amorphous InGaZnO4 (cooled at 270 K/ps), O atom (bonded to 2 In, 1 Ga and 1 Zn; 2.61 Å from the defect) at an O vacancy (charge +2; the missing O was bonded to 3 In and 1 Ga; nearest metals In at 2.2 Å, In at 2.3 Å, Ga at 2.3 Å, In at 2.7 Å and In at 3.4 Å) by r2SCAN meta-GGA (remark: such values missed their lab check; a learned potential made the glass; the structure isn't a minimum in HSE06) => C_Q(¹⁷O) -1.10 MHz, electric field gradient asymmetry parameter 0.53
amorphous phase of In-Ga-Zn-O with 5:1:6 cation stoichiometry, O atom (bonded to 2 In and 1 Zn; to 2 In and 2 Zn without the defect; 1.79 Å from the defect) at an O vacancy (charge +2; the missing O was bonded to 2 In and 2 Zn; nearest metals In at 2.5 Å, Zn at 2.6 Å, Zn at 2.6 Å, Zn at 2.6 Å and In at 2.7 Å) by r2SCAN meta-GGA (remark: such values missed their lab check; a learned potential made the glass) => C_Q(¹⁷O) 3.53 MHz, electric field gradient asymmetry parameter 0.10
amorphous In-Zn oxide (In:Zn = 2:1), O atom (bonded to 4 In; 3.04 Å from the defect) at interstitial H (charge -1; as a hydroxyl; nearest metals In at 2.3 Å, Zn at 2.3 Å, In at 2.4 Å, In at 2.5 Å and In at 2.9 Å) by LAK on r2SCAN geometries (remark: such values missed their lab check; a learned potential made the glass; it may ionize in a larger cell; metals trap two of the electrons, and in HSE06 such forms are almost never as stable as charge +1; includes a lasting rearrangement of the glass) => C_Q(¹⁷O) -1.79 MHz
amorphous InGaO_x (In/Ga = 1/5), O atom (bonded to 1 In and 2 Ga; 3.93 Å from the defect) at an O vacancy holding one H (charge -1; as H on metal; the missing O was bonded to 1 In and 2 Ga; nearest metals Ga at 1.9 Å, In at 2.0 Å, Ga at 2.4 Å, Ga at 3.4 Å and Ga at 3.6 Å) by HSE06 on r2SCAN geometries (remark: such values missed their lab check; a learned potential made the glass; metals trap two of the electrons, and in HSE06 such forms are almost never as stable as charge +1) => C_Q(¹⁷O) 4.78 MHz